Calculations on CrNi2Ru [Pmmn] with r²SCAN yield an average volume of chromium atoms by Bader partitioning of 9.6 Å³, an average volume of nickel atoms by Bader partitioning of 11.2 Å³ and an average volume of ruthenium atoms by Bader partitioning of 15.1 Å³.

With r2SCAN shifted to the HSE06 gap with spin–orbit coupling, we obtain for Tl2CaMgBr6 [No. 148] a refractive index extrapolated to infinite wavelength of 1.98, an optical permittivity ε_opt of 3.91, an index of refraction at 589 nm of 2.04, a long-wavelength birefringence of 0.041, a birefringence (λ = 589 nm) of 0.046 and a V-number of 21.

Calculations on Rb2Y2TeS3 [No. 156] with r2SCAN+rVV10 yield an energy above the convex hull of 30 meV/atom, a cohesive energy (E_coh) of 4.78 eV per atom, a ρ of 4.08 g/cc and a formation energy E_f calculated with spin–orbit coupling (SOC) of -2.019 eV per atom.

With r²SCAN, we obtain for the 119Sn Mössbauer spectrum of K2Sc2SnO6 [C2/m] a Sn Mössbauer shift δ (w.r.t. CaSnO3 or SnO2) of 0.21 mm/s, a quadrupole splitting (QS) at the Sn site of -0.57 mm/s, a Vzz at the Sn nucleus of 6.76 ×10²¹ V/m² and a Sn-site field-gradient asymmetry parameter of 0.36.